Cd7STe6 in R3m, neutral Te-on-Cd antisite (site 5 of 7), 42-atom cell, from the pure elements | PBEsol | formation energy 2.04 eV
UBiTe in P4/nmm | r2SCAN | density of states within about 0.2 eV of the Fermi level 0.761 states/eV per atom | spin polarisation near the Fermi level 69.30 % | largest spin moment on one atom 2.691 μB
SrAcFeO4 in #107, v_Fe (q = 0), 35-atom simulation cell | HSE06 | net spin moment of the cell 17 μB | largest spin moment on one atom 3.570 μB
CuMoO4-III in #2, Mg_Cu, 1 out of 4 | PBEsol (remark: not the ground state) | substitution energy -4.95 eV
MnAu2Zn, (110)-oriented film, roughly 9 Å in thickness, outermost Au sites occupied by Ag | HSE06 | work function 4.38 eV
Ge5Si2C in #35, v_Si (q = 0), 32-atom simulation cell | PBEsol | density of states within about 0.4 eV of the Fermi level 0.275 states/eV per atom
BaAuAl2Ge in #107, (100) surface plane, 11.1 Å thick film | SOGGA | work function 3.40 eV
M-type GdTaO4 in C2/c, Cd substituting for Gd, 1 in 4 | HISS | theoretical widest gap near the Fermi level 5.157 eV | theoretical gap between filled and empty levels 0.647 eV | net spin moment of the cell 20 μB | largest spin moment on one atom 6.933 μB
Co2NiPd in #25 | TPSS | magnetic moment 1.13 μB per atom
Ga4P2AsSb in #6, Si_As, 1 out of 4 | r2SCAN+D3(BJ)+SOC (remark: doubtful) | substitution energy 1.20 eV
Ba2Ru7O18 in #2 | r2SCAN+D3(BJ)-ATM (remark: doubtful: it includes the strain energy of another functional's geometry) | formation energy -1.53 eV per atom
HgMnF6 in #148, v_Mn (q = 0), 32-atom simulation cell | r2SCAN (remark: doubtful) | net spin moment of the cell 7 μB
Ti3PdPt2In3 in #174 | BEEF-vdW | theoretical band gap 0.00 eV
ScZrRh2 in Fm-3m | HSE06 (remark: doubtful: it includes the strain energy of another functional's geometry) | formation energy -1.09 eV per atom
Pt2Ni in #139, (100) surface plane, 8.1 Å thick film | HSE06 | magnetic moment 0.69 μB per atom
Nb2Cu in #129, (100) surface plane, 8.1 Å thick film | N12 | theoretical band gap 0.00 eV
Ba3Ga2Ge2 in Immm, (010) surface, 7.5 Å film | HSEsol | theoretical band gap 0.00 eV
W2Mo2CrC5 in Amm2, B substituting for C (site 4 of 5), 1 in 25 | r2SCAN | lattice constant a 2.798 Å | lattice constant b 2.882 Å | lattice constant c 24.86 Å | mean distance from the doped site to its 6 nearest neighbours 2.204 Å | change in volume per atom 0.371 %
CoAl6Si2 in #157, v_Si (q = 0), vs. pure elements, 27 atoms/cell | r2SCAN | formation energy 1.33 eV
alpha-Li3N, O_N, 1 out of 8 | LAK (remark: doubtful: it includes the strain energy of another functional's geometry) | substitution energy -2.71 eV
ThOHCl in #166, two-dimensional crystal, thickness 1 layer | HSE06+D3(BJ) | theoretical band gap 5.51 eV
Tl2MnSnTe4 in #121, (100) surface plane, 12.6 Å thick film | optB88-vdW (remark: not the ground state) | electron affinity 4.70 eV
SnSb11 in #156, Ga_Sn, 1 out of 4 | r2SCAN | substitution energy 0.27 eV
Y2LuScO6 in #14 | HSE06 | formation energy -3.67 eV per atom
Sc3Ni2Ga in P4/mmm, (110) surface, 4.5 Å film | PBEsol | surface energy 1.37 J/m²
Y3Au7Ga4 in #2 | PBEsol | density of states within about 0.4 eV of the Fermi level 0.479 states/eV per atom
orthorhombic Ti3Sn, (110) surface plane, 5.0 Å thick film | r2SCAN | surface energy 1.63 J/m²
MgHg2Zn2Te5 in Imm2, (100) surface, 6.7 Å film | PBEsol | electron affinity 3.90 eV
MnP-type VS | r2SCAN | formation energy -1.06 eV per atom; vs experiment: VS (B8, P63/mmc): formation enthalpy = -188 kJ/mol (298 K)
In3Ga3SSe5 in #8, two-dimensional crystal, thickness 1 layer | SevenNet-l3i5+D3(BJ) (machine-learned potential) | formation energy -0.47 eV per atom
Pt4Ni in #87 | PBEsol | density of states within about 0.4 eV of the Fermi level 1.552 states/eV per atom | spin polarisation near the Fermi level -16.36 % | largest spin moment on one atom 0.567 μB
CsSbF4 in #5, O_F (1-fold site), 1 out of 16 | PBEsol | net spin moment of the cell 1 μB | largest spin moment on one atom 0.194 μB